DFT results

HSE06 on r2SCAN geometries predicts that an H on metal at an O vacancy holding two H (charge 0) in InGaZnO4 in the amorphous state (remark: such values missed their lab check, which had only other elements; a learned potential made the glass; some sites aren't minima in HSE06; some sites include a lasting rearrangement of the glass) has an avg. absolute ²H QCC (C_Q, 30 sites) of 0.065 MHz, a smallest absolute ²H quadrupole coupling constant C_Q among 30 sites of 0.033 MHz, a maximum magnitude of the ²H quadrupolar coupling constant C_Q over 30 sites of 0.105 MHz, a spread (1 s.d.) in the absolute value of the nuclear quadrupole coupling constant C_Q of ²H among 30 sites of 0.020 MHz, a size of the quadrupole coupling C_Q of ²H (mean over the 6 sites where it's bonded to 1 Ga and 1 Zn) of 0.079 MHz and a size of the quadrupole coupling C_Q of ²H (mean over the 5 sites where it's bonded to 2 In) of 0.053 MHz.

LAK on r2SCAN geometries predicts that an H on metal at an O vacancy holding one H (charge -1; with two electrons trapped on metals) in amorphous In-Zn oxide (In:Zn = 1:5) (remark: such values missed their lab check, which had only other elements; a learned potential made the glass; most sites may ionize in a larger cell; most sites are probably less stable than at charge +1) has an avg. absolute ²H QCC (C_Q, 5 sites) of 0.058 MHz, a smallest absolute ²H quadrupole coupling constant C_Q among 5 sites of 0.037 MHz, a maximum magnitude of the ²H quadrupolar coupling constant C_Q over 5 sites of 0.069 MHz and a spread (1 s.d.) in the absolute value of the nuclear quadrupole coupling constant C_Q of ²H among 5 sites of 0.013 MHz.

LAK on r2SCAN geometries predicts that an H on metal at an O vacancy holding one H (charge +1) in amorphous In-Zn oxide (In:Zn = 1:1) (remark: such values missed their lab check, which had only other elements; a learned potential made the glass; some sites include a lasting rearrangement of the glass) has an avg. absolute ²H QCC (C_Q, 12 sites) of 0.047 MHz, a smallest absolute ²H quadrupole coupling constant C_Q among 12 sites of 0.026 MHz, a maximum magnitude of the ²H quadrupolar coupling constant C_Q over 12 sites of 0.073 MHz and a spread (1 s.d.) in the absolute value of the nuclear quadrupole coupling constant C_Q of ²H among 12 sites of 0.014 MHz.

r²SCAN predicts that a hydroxyl's H at interstitial H (charge +1) in non-crystalline Ga-Zn oxide of metal composition Ga:Zn = 2:1 (remark: such values missed their lab check, which had only other elements; a learned potential made the glass; some sites include a lasting rearrangement of the glass) has an avg. absolute ²H QCC (C_Q, 6 sites) of 0.187 MHz, a smallest absolute ²H quadrupole coupling constant C_Q among 6 sites of 0.108 MHz, a maximum magnitude of the ²H quadrupolar coupling constant C_Q over 6 sites of 0.241 MHz and a spread (1 s.d.) in the absolute value of the nuclear quadrupole coupling constant C_Q of ²H among 6 sites of 0.049 MHz.

r²SCAN predicts that an H on metal at an O vacancy holding two H (charge 0) in amorphous phase of In-Ga-Zn-O with 1:1:2 cation stoichiometry (remark: such values missed their lab check, which had only other elements; a learned potential made the glass; some sites include a lasting rearrangement of the glass) has an avg. absolute ²H QCC (C_Q, 10 sites) of 0.067 MHz, a smallest absolute ²H quadrupole coupling constant C_Q among 10 sites of 0.051 MHz, a maximum magnitude of the ²H quadrupolar coupling constant C_Q over 10 sites of 0.087 MHz and a spread (1 s.d.) in the absolute value of the nuclear quadrupole coupling constant C_Q of ²H among 10 sites of 0.011 MHz.

r²SCAN gives a hydroxyl's H at interstitial H (charge -1; with two electrons trapped on metals) in amorphous Ga2O3 (remark: such values missed their lab check, which had only other elements; a learned potential made the glass; most sites include a lasting rearrangement of the glass; most sites are probably less stable than at charge +1) an avg. absolute ²H QCC (C_Q, 16 sites) of 0.233 MHz, a smallest absolute ²H quadrupole coupling constant C_Q among 16 sites of 0.117 MHz, a maximum magnitude of the ²H quadrupolar coupling constant C_Q over 16 sites of 0.307 MHz and a spread (1 s.d.) in the absolute value of the nuclear quadrupole coupling constant C_Q of ²H among 16 sites of 0.052 MHz.

HSE06 on r2SCAN geometries predicts that an H on metal at interstitial H (charge -1) in amorphous phase of In-Ga-Zn-O with 2:1:2 cation stoichiometry (remark: such values missed their lab check, which had only other elements; a learned potential made the glass; some sites aren't minima in HSE06; some sites include a lasting rearrangement of the glass; most sites probably have a lower form) has a size of the quadrupole coupling C_Q of ²H (mean over the 3 sites where it's bonded to 2 Zn) of 0.062 MHz.

HSE06 on r2SCAN geometries gives an H on metal at interstitial H (charge -1) in amorphous phase of In-Ga-Zn-O with 5:1:3 cation stoichiometry (remark: such values missed their lab check, which had only other elements; a learned potential made the glass; some sites include a lasting rearrangement of the glass; most sites probably have a lower form) an avg. absolute ²H QCC (C_Q, 16 sites) of 0.053 MHz, a smallest absolute ²H quadrupole coupling constant C_Q among 16 sites of 0.023 MHz, a maximum magnitude of the ²H quadrupolar coupling constant C_Q over 16 sites of 0.099 MHz, a spread (1 s.d.) in the absolute value of the nuclear quadrupole coupling constant C_Q of ²H among 16 sites of 0.023 MHz, a size of the quadrupole coupling C_Q of ²H (mean over the 4 sites where it's bonded to 2 In) of 0.043 MHz and a size of the quadrupole coupling C_Q of ²H (mean over the 5 sites where it's bonded to 1 In and 1 Zn) of 0.061 MHz.

HSE06 on r2SCAN geometries predicts that an H on metal at an O vacancy holding one H (charge +1) in amorphous In-Zn oxide (In:Zn = 1:3) (remark: such values missed their lab check, which had only other elements; a learned potential made the glass; some sites aren't minima in HSE06; some sites include a lasting rearrangement of the glass) has an avg. absolute ²H QCC (C_Q, 12 sites) of 0.057 MHz, a smallest absolute ²H quadrupole coupling constant C_Q among 12 sites of 0.037 MHz, a maximum magnitude of the ²H quadrupolar coupling constant C_Q over 12 sites of 0.093 MHz, a spread (1 s.d.) in the absolute value of the nuclear quadrupole coupling constant C_Q of ²H among 12 sites of 0.016 MHz, a size of the quadrupole coupling C_Q of ²H (mean over the 6 sites where it's bonded to 1 In and 1 Zn) of 0.060 MHz and a size of the quadrupole coupling C_Q of ²H (mean over the 6 sites where it's bonded to 2 Zn) of 0.055 MHz.

LAK on r2SCAN geometries predicts that an H on metal at an O vacancy holding two H (charge 0) in amorphous phase of In-Ga-Zn-O with 1:1:4 cation stoichiometry (remark: such values missed their lab check, which had only other elements; a learned potential made the glass; some sites include a lasting rearrangement of the glass) has an avg. absolute ²H QCC (C_Q, 8 sites) of 0.062 MHz, a smallest absolute ²H quadrupole coupling constant C_Q among 8 sites of 0.045 MHz, a maximum magnitude of the ²H quadrupolar coupling constant C_Q over 8 sites of 0.092 MHz and a spread (1 s.d.) in the absolute value of the nuclear quadrupole coupling constant C_Q of ²H among 8 sites of 0.015 MHz.